Computed values

crystal; symmetry; theory; remark; energy of mixing from Na2ScSbSe4 and Na2ScSbS4 in the P2/m structure [meV/atom]
monoclinic Na2ScSbSe2S2; No. 10; HSE06; doubtful: it includes the strain energy of another functional's geometry; 15.40